Calculated properties

## a-In-Ga-O (cation ratio In:Ga = 1:1), Ga atom (bonded to 4 O; 3.65 Å from the defect) at an O vacancy holding two H (charge 0; as two H on metals; the missing O was bonded to 2 In and 1 Ga; nearest metals Ga at 1.9 Å, In at 2.1 Å, In at 2.2 Å, Ga at 3.6 Å and In at 3.7 Å)
DFT (r2SCAN) results
remark: not checked against measurements; a learned potential made the glass; with the core hole its sign may differ
initial-state Ga 1s binding energy relative to the average for gallium in the defect-free film: 0.11 eV
Ga 1s BE shift (initial state only, same atom, defective minus pristine): 0.04 eV

## LaScO₃ crystallized in a perovskite lattice, (001) film at -1% biaxial strain, space group P21/m
r2SCAN+rVV10 results
remark: not checked against measurements
E(strained) − E(stress-free): 12.4 meV per formula unit
avg. in-plane stress (tensile +, compressive −): -3.1 GPa

## bare TiN(100), C atom (in C3H5O2; bonded to 2 H and 2 C) of reacted EtCOOH (split into C3H5O2 (on Ti) and H (on Ti)), coverage 0.86 per nm²
r2SCAN ΔSCF on r2SCAN+rVV10 geometries results
remark: not checked against measurements; other products may be lower; the hole is probably overscreened in this small cell; a charge-transfer final state, so the main line may lie higher
core-level C 1s binding-energy shift (relative to C bonded to 2 H and 2 C in gaseous EtCOOH, after adding the adsorbate-free surface's work function): -2.46 eV
final-state (screening) part of the C 1s shift (relative to C bonded to 2 H and 2 C in gaseous EtCOOH, after adding the adsorbate-free surface's work function): -1.53 eV

## amorphous SiO2 on β-Ga2O3(-201), Si atom (bonded to 4 O at 1.61 to 1.64 Å; 5.1 Å into the amorphous SiO2 from the interface) in a stack
r2SCAN ΔSCF on HSE06 geometries results
remark: atoms' shifts narrowly missed their lab check; one small model of the interface; the frozen core made Si's shifts 12% too large in test molecules
Si 2p XPS peak shift towards higher binding energy from the average position inside the amorphous SiO₂: 0.05 eV

## electron-induced dipolar dissociation of gaseous As(O)H₂ into H⁻ and rearranged As(O)H⁺
r2SCAN-D4//ωB97X-D3(BJ) results
remark: not checked against measurements
0 K thermochemical limit for the reaction: 9.42 eV

## elementary step HCHO* + * → CH₂* + O* on Ru(101̄5)
harmonic transition-state theory on RPBE//rev-vdW-DF2 results
log₁₀ of the forward rate constant k_f (s⁻¹) at 200 °C: 2.4
log₁₀ of the forward rate constant k_f (s⁻¹) at 300 °C: 4.2
log₁₀ of the forward rate constant k_f (s⁻¹) at 400 °C: 5.4
lg(k_rev/s⁻¹) at 300 °C, site-normalised, unit coverages: -3.1
log₁₀ of the surface reaction probability per collision from the gas phase at 300 °C: -2.4

## O_Cl defect in a free-standing BiOCl monolayer
r2SCAN+rVV10 + spin-orbit coupling results
remark: such values missed their lab check
charge-state transition level (0/1−) referenced to the VBM: 0.62 eV
charge-state transition level (0/1−) under the CBM: 2.23 eV
ε(0/-1) vs. vacuum: -7.12 eV

## gas-phase reaction Ga(nacnac) → Ga + nacnac, nacnac: N,N'-dimethyl-2,4-pentanediiminato
ωB97M-V//PBE0-D3(BJ) results
remark: not checked against measurements
bond dissociation enthalpy (BDE) at 298 K: 383.9 kJ/mol
free energy change ΔG for the reaction at 298 K, 1 bar: 335 kJ/mol
free energy change ΔG for the reaction at 500 K, 1 bar: 302 kJ/mol
free energy change ΔG for the reaction at 700 K, 1 bar: 269 kJ/mol